Simulation summary

crystal & space group & system & functional & remark & γ$_{surf}$ [J/m²] \\
\hline
tetragonal Y$_{2}$MgNi$_{2}$(221) & P4/mbm, no. 127 & no spin & r2SCAN meta-GGA & - & 1.3 \\
tetragonal VMo(101) & P4/nmm, no. 129 & - & DFT (PBE) & - & 2.9 \\
monoclinic La$_{3}$C$_{2}$N$_{2}$(111) & C2/m, no. 12 & - & r²SCAN+rVV10 & - & 1.0 \\
cubic K$_{3}$Ir$_{4}$Ge$_{4}$(211) & I$\bar{4}$3m, no. 217 & - & r²SCAN+rVV10 & - & 1.0 \\
trigonal LiMgI$_{3}$(10$\bar{1}$2) & P$\bar{3}$1m, no. 162 & - & r²SCAN+rVV10 & perhaps lowered by a distortion & 0.1 \\
Nb3P4S3 & Im-3m & (211) surface & r2SCAN meta-GGA & - & 0.6 \\
cubic Au$_{2}$ZrAl(331) & Fm$\bar{3}$m, no. 225 & - & r2SCAN meta-GGA & - & 1.3 \\
orthorhombic BaLa$_{2}$C$_{6}$(001) & Fmmm, no. 69 & - & r²SCAN+rVV10 & - & 0.7 \\